{"compound": "TaTi2Sn2Se10", "space_group": "C2/m", "method": "r2SCAN+D3(BJ)", "electronic DOS in a window of about ±0.4 eV centered on the Fermi energy [states/eV per atom]": 0.294}
{"compound": "CuPZr2", "space_group": "Amm2", "system": "Mn incorporated on the Cu sublattice, 1 in 7", "method": "DFT (r2SCAN)", "electronic DOS in a window of about ±0.4 eV centered on the Fermi energy [states/eV per atom]": 0.609}
{"compound": "Cu3S4Sb", "space_group": "P-43m", "system": "As incorporated on the S sublattice, 25% As", "method": "DFT (LDA)", "electronic DOS in a window of about ±0.4 eV centered on the Fermi energy [states/eV per atom]": 0.436}
{"compound": "Sc3As2Te", "space_group": "I4/mmm", "system": "neutral As vacancy, 30-atom cell", "method": "DFT (r2SCAN)", "electronic DOS in a window of about ±0.4 eV centered on the Fermi energy [states/eV per atom]": 0.419}
{"compound": "Al3Ni5", "space_group": "Cmmm", "method": "DFT (PBEsol)", "electronic DOS in a window of about ±0.4 eV centered on the Fermi energy [states/eV per atom]": 0.459}
{"compound": "NbS3SeW", "space_group": "P3m1", "system": "Bi incorporated on the S sublattice (site 2 of 6), 1 in 24", "method": "rVV10", "electronic DOS in a window of about ±0.4 eV centered on the Fermi energy [states/eV per atom]": 0.474}
{"compound": "Ni6RuZn", "space_group": "P4/mmm", "system": "neutral Ni vacancy (next to 8 Ni and 4 Zn), 32-atom cell", "method": "MS-B86bl", "electronic DOS in a window of about ±0.4 eV centered on the Fermi energy [states/eV per atom]": 1.301}
{"compound": "MgSnTi2", "space_group": "P4/mmm", "system": "Pb incorporated on the Mg sublattice, 1 in 8", "method": "r2SCAN+rVV10", "electronic DOS in a window of about ±0.4 eV centered on the Fermi energy [states/eV per atom]": 0.862}
{"compound": "Sr3Pd4Sb4", "space_group": "Immm", "system": "neutral Sb vacancy (5-fold site), 33-atom cell", "method": "DFT (r2SCAN)", "electronic DOS in a window of about ±0.4 eV centered on the Fermi energy [states/eV per atom]": 0.466}
{"compound": "Pt3Ti4", "space_group": "R-3", "system": "Mo incorporated on the Ti sublattice (site 2 of 3), 1 in 16", "method": "DFT (r2SCAN)", "electronic DOS in a window of about ±0.4 eV centered on the Fermi energy [states/eV per atom]": 0.854}
{"compound": "ZrTi2Al5", "space_group": "I4/mmm", "method": "BEEF-vdW", "electronic DOS in a window of about ±0.4 eV centered on the Fermi energy [states/eV per atom]": 0.532}
{"compound": "Mo2Pd2TiV", "space_group": "Imma", "method": "r2SCAN-L", "electronic DOS in a window of about ±0.4 eV centered on the Fermi energy [states/eV per atom]": 0.710, "energy of mixing ΔE_mix (reference states: VMoPd and TiMoPd, both in space group P4/nmm) [meV atom⁻¹]": -9.062}